- gaseous GaCl3(NH3)⁻, doublet, in loosely held pieces, anion of: amminetrichlorogallium: ωB97X-D3(BJ) closest Ga-Cl distance 2.252 Å, interatomic distance d(Ga-N) 3.874 Å
- gaseous GaCl2(NH3)⁻, singlet, in loosely held pieces, anion of: amminedichlorogallium: ωB97X-D3(BJ) closest Ga-Cl distance 2.372 Å, interatomic distance d(Ga-N) 4.662 Å